First-principles data

| formula | space group | case | functional | remark | result |
|---|---|---|---|---|---|
| orthorhombic TlK | Cmce | neutral interstitial oxygen, 24-atom supercell | PBEsol | - | theoretical electronic gap between occupied and empty levels 0.176 eV |
| D019 Fe3Ge | - | (10-10)-oriented surface, 4.4 Å thin film | HSE06 | doubtful: it includes the strain energy of another functional's geometry | surface energy σ 1.30 J m⁻² |
| tetragonal NbZr2Si2 | P4/mbm | manganese substitutional on niobium, 1 in every 6 substituted | HSE06 | - | DOS near EF (about ±0.4 eV) 0.365 states/eV per atom; spin polarization near EF -5.95 %; total spin moment per cell 4.049 μ_B; max. atomic spin moment ms 4.283 μ_B |
| tetragonal Ni2SrSi2 | I4/mmm | neutral nickel monovacancy, 25-atom supercell | r2SCAN | - | average nearest-neighbor outward relaxation at the defect site -0.191 angstrom; maximum change in position of a host atom 0.257 angstrom |